Computed values

baddeleyite-type hafnia, complex of a Ca atom occupying a Hf lattice site and H at an interstitial site (Ca_{Hf}–H_{i}), charge 0, spin 1/2, about C1 symmetry, nucleus: Hf with 7 O at 2.05 to 2.28 Å, 2.12 Å from the atom with the most spin by r2SCAN on HSE06 geometries (remark: this charge is never the stable one; the isotropic part lacks core polarization) → isotropic hyperfine coupling constant of ¹⁷⁷Hf -16.3 MHz, ¹⁷⁷Hf anisotropic hyperfine parameter b (A∥ = a + 2b) -0.56 MHz
ordered Hf0.5Zr0.5O2 [Pc], complex of a Sr atom occupying a Hf lattice site and an Y atom occupying a Hf lattice site (SrHf–YHf), polar orthorhombic phase, Hf and Zr in alternate (001) planes, charge 0, spin 1/2, about C1 symmetry, nucleus: Hf with 7 O at 1.96 to 2.25 Å, 3.14 Å from the atom with the most spin by PBEsol on HSE06 geometries (remark: a lower, rearranged state exists; the isotropic part lacks core polarization) → isotropic hyperfine coupling constant of ¹⁷⁷Hf -5.20 MHz, ¹⁷⁷Hf anisotropic hyperfine parameter b (A∥ = a + 2b) -0.15 MHz
hafnon (hafnium silicate), Sb atom occupying a Hf lattice site (SbHf), charge 0, spin 1/2, about D2d symmetry, nucleus: Hf with 8 O at 2.11 to 2.26 Å, 6.59 Å from the atom with the most spin, mean of 4 alike by r2SCAN on HSE06 geometries (remark: this charge is never the stable one; the isotropic part lacks core polarization) → isotropic hyperfine coupling constant of ¹⁷⁷Hf 3.56 MHz, ¹⁷⁷Hf anisotropic hyperfine parameter b (A∥ = a + 2b) 0.24 MHz